Simulation summary

kalicinite (KHCO3) | r²SCAN+rVV10 | rms displacement at 298 K (K, a) 0.134 Å | rms displacement at 298 K (K, b) 0.133 Å | rms displacement at 298 K (K, c) 0.141 Å | rms displacement at 298 K (H, a) 0.196 Å | rms displacement at 298 K (H, b) 0.152 Å | rms displacement at 298 K (H, c) 0.155 Å
Ga3O3(PO4) [R3m, #160] | r2SCAN meta-GGA | rms displacement at 298 K (Ga, c) 0.064 Å | rms displacement at 298 K (Ga, perpendicular to c) 0.068 Å | rms displacement at 298 K (P, c) 0.054 Å | rms displacement at 298 K (P, perpendicular to c) 0.073 Å | rms displacement at 298 K (O, c) 0.088 Å | rms displacement at 298 K (O, perpendicular to c) 0.094 Å
MnBO3 [C2/c, #15] | r²SCAN+U | rms displacement at 298 K (O, a) 0.072 Å | rms displacement at 298 K (O, b) 0.065 Å | rms displacement at 298 K (O, c) 0.085 Å
CaCuO2 [Cmcm, #63] | r2SCAN meta-GGA | rms displacement at 298 K (Ca, a) 0.087 Å | rms displacement at 298 K (Ca, b) 0.071 Å | rms displacement at 298 K (Ca, c) 0.087 Å | rms displacement at 298 K (Cu, a) 0.104 Å | rms displacement at 298 K (Cu, b) 0.062 Å | rms displacement at 298 K (Cu, c) 0.059 Å
lanarkite-type Pb2MoO5 | r2SCAN meta-GGA | rms displacement at 298 K (Pb, a) 0.116 Å | rms displacement at 298 K (Pb, b) 0.131 Å | rms displacement at 298 K (Pb, c) 0.118 Å | rms displacement at 298 K (Mo, a) 0.098 Å | rms displacement at 298 K (Mo, b) 0.118 Å | rms displacement at 298 K (Mo, c) 0.113 Å
Ca2AlSbO6 [P2_1/c, #14] | r2SCAN meta-GGA | rms displacement at 298 K (Sb, a) 0.049 Å | rms displacement at 298 K (Sb, b) 0.048 Å | rms displacement at 298 K (Sb, c) 0.049 Å | rms displacement at 298 K (O, a) 0.073 Å | rms displacement at 298 K (O, b) 0.076 Å | rms displacement at 298 K (O, c) 0.074 Å
stannite-type Cu2CoSnSe4 | r2SCAN meta-GGA | rms displacement at 298 K (Se, c) 0.098 Å | rms displacement at 298 K (Se, perpendicular to c) 0.101 Å
Nb7B6C3 [Cmmm, #65] | r2SCAN meta-GGA | rms displacement at 298 K (Nb, a) 0.048 Å | rms displacement at 298 K (Nb, b) 0.049 Å | rms displacement at 298 K (Nb, c) 0.049 Å | rms displacement at 298 K (B, a) 0.057 Å | rms displacement at 298 K (B, b) 0.063 Å | rms displacement at 298 K (B, c) 0.060 Å
Cs2S2O6 [P63mc] | r2SCAN meta-GGA | rms displacement at 298 K (Cs, c) 0.205 Å | rms displacement at 298 K (Cs, perpendicular to c) 0.157 Å | rms displacement at 298 K (S, c) 0.161 Å | rms displacement at 298 K (S, perpendicular to c) 0.151 Å | rms displacement at 298 K (O, c) 0.202 Å | rms displacement at 298 K (O, perpendicular to c) 0.185 Å
NiScON [P4/mmm, #123] | r2SCAN meta-GGA | rms displacement at 298 K (Ni, c) 0.059 Å | rms displacement at 298 K (Ni, perpendicular to c) 0.074 Å | rms displacement at 298 K (Sc, c) 0.060 Å | rms displacement at 298 K (Sc, perpendicular to c) 0.057 Å | rms displacement at 298 K (O, c) 0.057 Å | rms displacement at 298 K (O, perpendicular to c) 0.082 Å
Pb3(IO3)2Cl4 [C2/c] | r2SCAN meta-GGA | rms displacement at 298 K (Cl, a) 0.141 Å | rms displacement at 298 K (Cl, b) 0.155 Å | rms displacement at 298 K (Cl, c) 0.149 Å | rms displacement at 298 K (O, a) 0.147 Å | rms displacement at 298 K (O, b) 0.136 Å | rms displacement at 298 K (O, c) 0.148 Å
La2Ag2O2TeSe [P4mm, #99] | r2SCAN meta-GGA | rms displacement at 298 K (Ag, c) 0.142 Å | rms displacement at 298 K (Ag, perpendicular to c) 0.140 Å | rms displacement at 298 K (La, c) 0.088 Å | rms displacement at 298 K (La, perpendicular to c) 0.077 Å | rms displacement at 298 K (O, c) 0.099 Å | rms displacement at 298 K (O, perpendicular to c) 0.083 Å
LiInSiO4 olivine | r2SCAN meta-GGA | rms displacement at 298 K (Si, a) 0.063 Å | rms displacement at 298 K (Si, b) 0.067 Å | rms displacement at 298 K (Si, c) 0.062 Å | rms displacement at 298 K (O, a) 0.080 Å | rms displacement at 298 K (O, b) 0.085 Å | rms displacement at 298 K (O, c) 0.077 Å
BaGa2H2 [P-3m1, #164] | r2SCAN meta-GGA | rms displacement at 298 K (Ba, c) 0.110 Å | rms displacement at 298 K (Ba, perpendicular to c) 0.091 Å | rms displacement at 298 K (Ga, c) 0.097 Å | rms displacement at 298 K (Ga, perpendicular to c) 0.090 Å | rms displacement at 298 K (H, c) 0.138 Å | rms displacement at 298 K (H, perpendicular to c) 0.163 Å
NiMoO4 [Cmcm, #63] | r²SCAN+U | rms displacement at 298 K (O, a) 0.090 Å | rms displacement at 298 K (O, b) 0.091 Å | rms displacement at 298 K (O, c) 0.093 Å
MgB [R-3m, #166] | r²SCAN+rVV10 | rms displacement at 298 K (Mg, c) 0.084 Å | rms displacement at 298 K (Mg, perpendicular to c) 0.081 Å | rms displacement at 298 K (B, c) 0.081 Å | rms displacement at 298 K (B, perpendicular to c) 0.064 Å
FeB2O4 [P-1, #2] | r²SCAN+U | rms displacement at 298 K (O, a) 0.062 Å | rms displacement at 298 K (O, b) 0.067 Å | rms displacement at 298 K (O, c) 0.067 Å
LaRhTeO6 [P-31c] | r2SCAN meta-GGA | rms displacement at 298 K (O, c) 0.091 Å | rms displacement at 298 K (O, perpendicular to c) 0.084 Å
defect chalcopyrite HgAl2S4 | r2SCAN meta-GGA | rms displacement at 298 K (Hg, c) 0.155 Å | rms displacement at 298 K (Hg, perpendicular to c) 0.131 Å | rms displacement at 298 K (Al, c) 0.100 Å | rms displacement at 298 K (Al, perpendicular to c) 0.103 Å | rms displacement at 298 K (S, c) 0.109 Å | rms displacement at 298 K (S, perpendicular to c) 0.106 Å
Pd2Si [Pnma, #62] | r2SCAN meta-GGA | rms displacement at 298 K (Pd, a) 0.086 Å | rms displacement at 298 K (Pd, b) 0.081 Å | rms displacement at 298 K (Pd, c) 0.081 Å | rms displacement at 298 K (Si, a) 0.084 Å | rms displacement at 298 K (Si, b) 0.085 Å | rms displacement at 298 K (Si, c) 0.076 Å
Ba3GeO [Pnma, #62] | r²SCAN+rVV10 | rms displacement at 298 K (Ba, a) 0.130 Å | rms displacement at 298 K (Ba, b) 0.124 Å | rms displacement at 298 K (Ba, c) 0.125 Å | rms displacement at 298 K (Ge, a) 0.130 Å | rms displacement at 298 K (Ge, b) 0.126 Å | rms displacement at 298 K (Ge, c) 0.124 Å
BaCu(CO3)F2 [Pbcm, #57] | r2SCAN meta-GGA | rms displacement at 298 K (F, a) 0.136 Å | rms displacement at 298 K (F, b) 0.134 Å | rms displacement at 298 K (F, c) 0.098 Å
MnFe2Sn3 [Cmmm, #65] | r2SCAN meta-GGA | rms displacement at 298 K (Sn, a) 0.083 Å | rms displacement at 298 K (Sn, b) 0.084 Å | rms displacement at 298 K (Sn, c) 0.089 Å
Mn3O2F4 [P4_2/mnm, #136] | r²SCAN+U | rms displacement at 298 K (Mn, c) 0.065 Å | rms displacement at 298 K (Mn, perpendicular to c) 0.084 Å | rms displacement at 298 K (O, c) 0.075 Å | rms displacement at 298 K (O, perpendicular to c) 0.103 Å | rms displacement at 298 K (F, c) 0.087 Å | rms displacement at 298 K (F, perpendicular to c) 0.109 Å